* bare (110) face of InP, surface In atom (bonded to 3 P, and to N of the adsorbate; 0.3 Å below the adsorbate-free surface's top heavy atom) beside intact adsorbed SiMe2(NMe2)2, coverage 0.68 × 10¹⁴ cm⁻²: PBEsol ΔSCF on r²SCAN+rVV10 geometries (remark: its lab check passed, but had no case like this; its calibration, in a metal, may not carry over) core-level In 3d5/2 binding energy (from the vacuum level of the adsorbate-free surface, calibrated to one measured line) 449.14 eV
* Si(100)-(2×1):Br with Br–Si–Si–Br dimers, In atom (in C2H6In; bonded to 2 C, and to Br of the surface) of reacted InMe3 (split into C2H6BrIn (with Br from the slab, with no bond to the surface) and CH3 (on Si)), coverage 0.85 × 10¹⁴ cm⁻²: r²SCAN ΔSCF on r²SCAN+rVV10 geometries (remark: its lab check passed, but had no case like this; its calibration, in a metal, may not carry over; other products may be lower) core-level In 3d5/2 binding energy (from the vacuum level of the adsorbate-free surface, calibrated to one measured line) 449.89 eV
* adsorbate-free Cu (111) facet, In atom (bonded to 3 Cu of the surface) of reacted InI3 (split into In (on Cu) and 3 × I (on Cu)), coverage 1.14 × 10¹⁴ cm⁻²: RPBE ΔSCF on r²SCAN+rVV10 geometries (remark: its lab check passed, but had no case like this; its calibration, in a metal, may not carry over; other products may be lower) core-level In 3d5/2 binding energy (from the Fermi level, calibrated to one measured line) 444.13 eV
* bare TiN(100), In atom (in CH3In; bonded to C, and to 2 Ti of the surface) of the adsorbed product of the step InMe2* → InMe* + Me* (earlier: InMe3 dissociates at its bond to Me), coverage 0.86 per nm²: r²SCAN ΔSCF on r²SCAN+rVV10 geometries (remark: its lab check passed, but had no case like this; the program warned about the relaxation's electronic state; its calibration, in a metal, may not carry over; the product may have lower forms) core-level In 3d5/2 binding energy (from the Fermi level, calibrated to one measured line) 444.53 eV
* bare (110) face of In0.5Ga0.5As, surface In atom (bonded to 3 As, and to N of the adsorbate; 0.4 Å below the adsorbate-free surface's top heavy atom) beside intact adsorbed SiMe2(NMe2)2, coverage 0.69 × 10¹⁴ cm⁻²: HSE06 ΔSCF on r²SCAN+rVV10 geometries (remark: its lab check passed, but had no case like this; the alloy is an ordered stand-in; its calibration, in a metal, may not carry over) core-level In 3d5/2 binding energy (from the vacuum level of the adsorbate-free surface, calibrated to one measured line) 449.12 eV
* AlN(0001) with 3/4 ML of F (1 ML = one per top-layer Al atom), In atom (bonded to 2 C, and to F of the surface) of intact adsorbed InMe3, coverage 1.00 × 10¹⁴ cm⁻²: HSE06 ΔSCF on r²SCAN+rVV10 geometries (remark: its lab check passed, but had no case like this; the slab has an unscreened polarization field; partly dissociated, with a bond stretched by over 18%; the slab's own field lowers the top's lines by roughly 0.55 eV against the substrate's; its calibration, in a metal, may not carry over; at best metastable, as a reacted form is lower; a bond of the surface opens) core-level In 3d5/2 binding energy (from the vacuum level of the adsorbate-free surface, calibrated to one measured line) 452.28 eV
* bare (111) surface of cubic bixbyite In2O3, surface In atom (bonded to 5 O, and to N of the adsorbate; 1.0 Å below the adsorbate-free surface's top heavy atom; one of 2 alike) beside intact adsorbed HfCp(NMe2)3, coverage 0.56 × 10¹⁴ cm⁻²: HSE06 ΔSCF on r²SCAN+rVV10 geometries (remark: its lab check passed, but had no case like this; its calibration, in a metal, may not carry over; at best metastable, as a reacted form is lower) core-level In 3d5/2 binding energy (from the vacuum level of the adsorbate-free surface, calibrated to one measured line) 449.49 eV